First-principles data

InGaZnO₄ in the amorphous phase, O atom (bonded to 2 In and 1 Ga; 3.49 Å from the defect) at an O vacancy (charge +2; the missing O was bonded to 2 In and 2 Zn; nearest metals Zn at 2.1 Å, In at 2.3 Å, In at 2.4 Å, Zn at 2.6 Å and Ga at 3.2 Å)
functional: HSE06 on r2SCAN geometries
remark: such values missed their lab check; a learned potential made the glass
NQCC C_Q for ¹⁷O: 5.94 MHz